- Nb2WVO8 [Cmm2], -1.5% (001) biaxial strain: SevenNet-l3i5 (machine-learned potential) energy relative to the unstrained cell 4.545 meV/atom, mean in-plane stress, positive in tension -4.007 GPa
- In2GaAlO6 [R3], +0.8% (0001) biaxial strain: SevenNet-0 (machine-learned potential) energy relative to the unstrained cell 1.683 meV/atom, mean in-plane stress, positive in tension 2.927 GPa
- zircon-type yttrium orthoarsenate [I41/amd], uniaxial strain ∥ [100]: +1.6%: PBE energy relative to the unstrained cell 1.715 meV/atom, uniaxial stress, positive in tension 2.731 GPa
- InGa3Te2Se2 [P3m1], -0.8% (0001) biaxial strain: vdW-DF-cx energy relative to the unstrained cell 1.180 meV/atom, mean in-plane stress, positive in tension -0.798 GPa
- Ba2ZrTiO6 [P4/mmm], uniaxial strain ∥ [110]: +2%: rigid-ion Morse (force field) energy relative to the unstrained cell 3.262 meV/atom, uniaxial stress, positive in tension 3.677 GPa
- Hg4Zn4S7Se [P3m1], uniaxial strain ∥ [0001]: -4.5%: HSE06 (remark: doubtful: it includes the strain energy of another functional's geometry) energy relative to the unstrained cell 7.458 meV/atom
- trigonal elemental selenium [P3221], -2.4% (0001) biaxial strain: MACE-MPA-0+D3(BJ) (machine-learned potential) (remark: doubtful: it relaxed to a cell whose proportions differ from the given one's by over 8%) energy relative to the unstrained cell 2.377 meV/atom, mean in-plane stress, positive in tension -0.548 GPa
- InGaO3 [R-3], +0.8% biaxial strain in the (0001) plane: MACE-MPA-0 (machine-learned potential) energy relative to the unstrained cell 1.577 meV/atom, mean in-plane stress, positive in tension 2.714 GPa
- ZrP2S6 [Fdd2], +2.4% (100) biaxial strain: PET-MAD-S 1.6 (machine-learned potential) energy relative to the unstrained cell 3.726 meV/atom, mean in-plane stress, positive in tension 0.904 GPa
- AuAg [Pm], under +1.5% shear between [010] and [001]: CHGNet 0.3.0 (machine-learned potential) energy relative to the unstrained cell 0.185 meV/atom, shear stress 0.208 GPa
- W4S3Se5 [Cm], -3% uniaxial strain along [010]: PBE+D3(BJ) energy relative to the unstrained cell 12.56 meV/atom, uniaxial stress, positive in tension -7.205 GPa
- Pt2AgZn [Pmmm], +2% (100) biaxial strain: r2SCAN (remark: doubtful) energy relative to the unstrained cell 9.021 meV/atom
- BaMn2As2 [I4/mmm], +0.5% biaxial strain in the (001) plane: CHGNet 0.3.0 (machine-learned potential) energy relative to the unstrained cell 0.140 meV/atom, mean in-plane stress, positive in tension 0.227 GPa
- MgZn5Se6 [P3m1], +0.8% (10-10) biaxial strain: CHGNet 0.3.0 (machine-learned potential) energy relative to the unstrained cell 0.520 meV/atom, mean in-plane stress, positive in tension 0.427 GPa
- SnSi2 [P3m1], -3.6% (0001) biaxial strain: PBE (remark: doubtful) energy relative to the unstrained cell 29.35 meV/atom
- Li2TaNbO6 [R3], +3.6% biaxial strain in the (0001) plane: PET-OMAD-S (machine-learned potential) energy relative to the unstrained cell 16.48 meV/atom, mean in-plane stress, positive in tension 6.503 GPa
- Zn5Se4Te [I-4m2], +2% biaxial (100) strain at constant perpendicular cell length: PBE energy relative to the unstrained cell 7.044 meV/atom, mean in-plane stress, positive in tension 2.329 GPa
- MgCdZn2S4 [P3m1], +2% biaxial (0001) strain at constant perpendicular cell length: PBEsol energy relative to the unstrained cell 7.671 meV/atom, mean in-plane stress, positive in tension 2.761 GPa
- HfSn3O8 [Pmmm], +3% (010) biaxial strain: PBEsol energy relative to the unstrained cell 31.84 meV/atom, mean in-plane stress, positive in tension 13.33 GPa
- HfZrGe2O8 [I-4], -1.5% biaxial strain in the (001) plane: SevenNet-0 (machine-learned potential) energy relative to the unstrained cell 6.302 meV/atom, mean in-plane stress, positive in tension -6.410 GPa
- Pt8Ge3Si5 [Pm], +1% biaxial strain in the (001) plane, other dimensions held: SevenNet-l3i5 (machine-learned potential) energy relative to the unstrained cell 2.949 meV/atom, mean in-plane stress, positive in tension 2.866 GPa
- GaAlAsSb [P3m1], under +5.4% shear between [1-100] and [0001]: PBEsol energy relative to the unstrained cell 6.086 meV/atom, shear stress 1.387 GPa
- titanium(IV) oxide(B), uniaxial strain ∥ [010]: -1%: Buckingham (force field) energy relative to the unstrained cell 1.129 meV/atom, uniaxial stress, positive in tension -3.061 GPa
- ScInAl2N4 [Pm], +3.6% uniaxial strain along [010]: PBE energy relative to the unstrained cell 10.06 meV/atom, uniaxial stress, positive in tension 6.923 GPa